Computed values

HSE06 ΔSCF on r2SCAN+rVV10 geometries gives a surface Hf atom (bonded to 6 O, and to O of the adsorbate; 1.1 Å below the adsorbate-free surface's top heavy atom) beside reacted hexafluoroacetylacetone (enol) (split into C5HF6O2 (on Hf) and H (on O)) on hydroxylated m-HfO₂(001) at a bridging OH coverage of 7.6 nm⁻² (coverage = 0.95/nm2) (remark: its lab check passed, but had no case like this; its calibration, in a metal, may not carry over; other products may be lower; less sure for a transition metal in a compound) a core-level Hf 4f7/2 binding energy (from the vacuum level of the adsorbate-free surface, calibrated to one measured line) of 21.89 eV.